Calculated properties

crystal, system, theory, remark, result
amorphous indium gallium zinc oxide with an atomic ratio of In:Ga:Zn = 3:1:1, "O atom (bonded to 3 In; 2.64 Å from the defect) at interstitial H (charge -1; as H on metal; nearest metals Zn at 1.7 Å, In at 1.8 Å, Zn at 2.8 Å, Ga at 3.1 Å and In at 3.2 Å)", LAK on r2SCAN geometries, such values missed their lab check; a learned potential made the glass; usually not the lowest form at this charge, C_Q(¹⁷O) 5.26 MHz
a-In-Ga-O (cation ratio In:Ga = 2:1), "O atom (bonded to 4 In; 2.78 Å from the defect) at interstitial H (charge -1; as H on metal; nearest metals Ga at 1.7 Å, In at 1.9 Å, In at 2.9 Å, In at 3.2 Å and Ga at 3.6 Å)", DFT (r2SCAN), such values missed their lab check; a learned potential made the glass; usually not the lowest form at this charge, C_Q(¹⁷O) 2.22 MHz; EFG tensor asymmetry 0.20
a-In-Ga-O (cation ratio In:Ga = 1:1), "O atom (bonded to 3 In; 3.82 Å from the defect) at an O vacancy holding one H (charge +1; as H on metal; the missing O was bonded to 1 In and 2 Ga; nearest metals Ga at 1.6 Å, In at 2.1 Å, Ga at 2.1 Å, In at 3.5 Å and Ga at 3.7 Å)", LAK on r2SCAN geometries, such values missed their lab check; a learned potential made the glass, C_Q(¹⁷O) 4.59 MHz
amorphous indium gallium zinc oxide with an atomic ratio of In:Ga:Zn = 5:1:6, "O atom (bonded to 3 In and 1 Zn; 3.27 Å from the defect) at an O vacancy with one H 2.6 Å away (charge -1; as H on metal; the missing O was bonded to 2 In and 2 Zn; the metals nearest to the vacant site are In at 1.6 Å, In at 1.9 Å, Zn at 2.6 Å, Zn at 2.7 Å and Zn at 2.9 Å)", DFT (r2SCAN), "such values missed their lab check; a learned potential made the glass; it may ionize in a larger cell; metals trap two of the electrons, and in HSE06 such forms are almost never as stable as charge +1", C_Q(¹⁷O) 2.99 MHz; EFG tensor asymmetry 0.28
amorphous Ga-Zn oxide (Ga:Zn = 5:1), "O atom (bonded to 3 Ga and 1 Zn; 2.55 Å from the defect) at an O vacancy with one H 2.9 Å away (charge -1; as H on metal; the missing O was bonded to 3 Ga; the metals nearest to the vacant site are Ga at 1.5 Å, Ga at 1.6 Å, Ga at 2.1 Å, Ga at 3.1 Å and Ga at 3.5 Å)", LAK on r2SCAN geometries, such values missed their lab check; a learned potential made the glass; metals trap two of the electrons, C_Q(¹⁷O) 2.11 MHz
amorphous indium gallium zinc oxide with an atomic ratio of In:Ga:Zn = 3:2:1, "O atom (bonded to 1 In, 1 Ga and 1 Zn; to 2 In, 1 Ga and 1 Zn without the defect; 3.78 Å from the defect) at an O vacancy (charge 0; the missing O was bonded to 3 In and 1 Zn; nearest metals In at 1.9 Å, Zn at 1.9 Å, In at 2.1 Å, In at 3.2 Å and Zn at 3.5 Å)", LAK on r2SCAN geometries, such values missed their lab check; a learned potential made the glass; it may ionize in a larger cell, C_Q(¹⁷O) 4.02 MHz
amorphous In-Ga-Zn oxide (In:Ga:Zn = 5:1:3), "O atom (bonded to 3 In and 1 Zn; 2.60 Å from the defect) at an O vacancy with one H 3.7 Å away (charge +1; as H on metal; the missing O was bonded to 3 In and 1 Zn; the metals nearest to the vacant site are Zn at 1.6 Å, In at 2.1 Å, In at 2.6 Å, Zn at 3.0 Å and In at 3.0 Å)", LAK on r2SCAN geometries, such values missed their lab check; a learned potential made the glass, C_Q(¹⁷O) 2.24 MHz
"InGaZnO4 (amorphous, quench rate = 3 K/ps)", "O atom (bonded to 1 In, 1 Ga and 1 Zn; 2.79 Å from the defect) at an O vacancy with one H 4.4 Å away (charge +1; as H on metal; the missing O was bonded to 2 Ga and 1 Zn; the metals nearest to the vacant site are Ga at 1.8 Å, Ga at 2.0 Å, Zn at 2.7 Å, Zn at 2.9 Å and Zn at 3.2 Å)", LAK on r2SCAN geometries, such values missed their lab check; a learned potential made the glass, C_Q(¹⁷O) -4.47 MHz
a-In-Ga-O (cation ratio In:Ga = 1:2), "O atom (bonded to 3 Ga; 3.31 Å from the defect) at interstitial H (charge -1; as H on metal; nearest metals In at 1.8 Å, In at 1.9 Å, Ga at 2.6 Å, Ga at 3.0 Å and Ga at 3.1 Å)", HSE06 on r2SCAN geometries, such values missed their lab check; a learned potential made the glass; usually not the lowest form at this charge; includes a lasting rearrangement of the glass, C_Q(¹⁷O) 5.10 MHz
amorphous indium gallium zinc oxide with an atomic ratio of In:Ga:Zn = 2:1:3, "O atom (neighbours Zn at 1.90 Å (which has 2 O), Zn at 1.96 Å (4 O), Zn at 2.03 Å (5 O), Zn at 2.08 Å (4 O); 2.83 Å from the defect) at an O vacancy (charge 0; the missing O was bonded to 1 In and 2 Zn; nearest metals Zn at 1.2 Å, In at 1.8 Å, Zn at 2.5 Å, Zn at 3.3 Å and Zn at 3.3 Å)", HSE06 on r2SCAN geometries, such values missed their lab check; a learned potential made the glass, C_Q(¹⁷O) 1.69 MHz; EFG tensor asymmetry 0.46
a-In-Zn-O (cation ratio In:Zn = 1:2), "O atom (bonded to 1 In and 3 Zn; 3.84 Å from the defect) at interstitial H (charge -1; as a hydroxyl; nearest metals Zn at 2.4 Å, Zn at 2.4 Å, Zn at 2.4 Å, Zn at 2.4 Å and In at 2.5 Å)", DFT (r2SCAN), "such values missed their lab check; a learned potential made the glass; it may ionize in a larger cell; metals trap two of the electrons, and in HSE06 such forms are almost never as stable as charge +1", C_Q(¹⁷O) -2.29 MHz; EFG tensor asymmetry 0.23
amorphous indium gallium zinc oxide with an atomic ratio of In:Ga:Zn = 2:1:1, "O atom (bonded to 3 In and 1 Zn; 3.29 Å from the defect) at an O vacancy with one H 2.6 Å away (charge -1; as H on metal; the missing O was bonded to 1 In, 1 Ga and 2 Zn; the metals nearest to the vacant site are Ga at 1.6 Å, In at 1.7 Å, Zn at 2.2 Å, Zn at 2.3 Å and Zn at 3.6 Å)", DFT (r2SCAN), "such values missed their lab check; a learned potential made the glass; metals trap two of the electrons, and in HSE06 such forms are almost never as stable as charge +1", C_Q(¹⁷O) -2.42 MHz; EFG tensor asymmetry 0.69
amorphous In-Zn oxide (In:Zn = 5:1), "O atom (bonded to 3 In and 1 Zn at 2.02 to 2.19 Å), defect-free, quenched sample 6", HSE06 on r2SCAN geometries, such values missed their lab check; a learned potential made the glass, C_Q(¹⁷O) -1.80 MHz
amorphous indium gallium zinc oxide with an atomic ratio of In:Ga:Zn = 1:2:1, "O atom (bonded to 2 In, 1 Ga and 1 Zn; 3.15 Å from the defect) at interstitial H (charge +1; as a hydroxyl; nearest metals Ga at 2.4 Å, Ga at 2.8 Å, Ga at 2.8 Å, Zn at 2.8 Å and Ga at 2.9 Å)", DFT (r2SCAN), such values missed their lab check; a learned potential made the glass; includes a lasting rearrangement of the glass, C_Q(¹⁷O) -1.54 MHz; EFG tensor asymmetry 0.39
Ga2O3 (amorphous), "O atom (bonded to 3 Ga; 2.96 Å from the defect) at an O vacancy (charge +2; the missing O was bonded to 3 Ga; nearest metals Ga at 1.4 Å, Ga at 2.0 Å, Ga at 2.3 Å, Ga at 2.7 Å and Ga at 3.3 Å)", HSE06 on r2SCAN geometries, such values missed their lab check; a learned potential made the glass, C_Q(¹⁷O) 5.12 MHz
amorphous In-Ga-Zn oxide (In:Ga:Zn = 1:4:1), "O atom (bonded to 1 Ga and 2 Zn at 1.78 to 2.02 Å), defect-free, quenched sample 5", HSE06 on r2SCAN geometries, such values missed their lab check; a learned potential made the glass, C_Q(¹⁷O) 5.36 MHz